crystal, system, theory, remark, result
gaseous NbCl5(NCMe), name: (acetonitrile)pentachloroniobium, G0W0@ωB97X-D3(BJ)//ωB97X-D3(BJ), not checked against measurements, "binding energy of occupied level 7, counted from the highest, with levels of like energy grouped 13.3 eV; binding energy of occupied level 8, counted from the highest, with levels of like energy grouped 13.7 eV; binding energy of occupied level 9, counted from the highest, with levels of like energy grouped 14.3 eV; binding energy of occupied level 10, counted from the highest, with levels of like energy grouped 16.7 eV; binding energy of occupied level 11, counted from the highest, with levels of like energy grouped 17.3 eV; binding energy of occupied level 12, counted from the highest, with levels of like energy grouped 18.8 eV"
monoclinic-phase HfO2(001) capacitor with Ti3AlC(001) electrodes, "Ti atom (bonded to 2 C at 2.12 to 2.17 Å, 1 O at 2.13 Å and 2 Al at 2.78 to 2.92 Å; bonded to the added C; in the electrode's outer plane) at interstitial C (0.5 Å outside the electrode's outer plane) in a stack", r2SCAN ΔSCF, atoms' shifts narrowly missed their lab check; one small model of the interface; the stack's own moments are left out, Ti 2p CLS vs. the same atom with the defect absent 0.04 eV